Simulation summary

[r²SCAN] SnMoO4 (I41md): Mo magnetic moment = 1.13 μ_B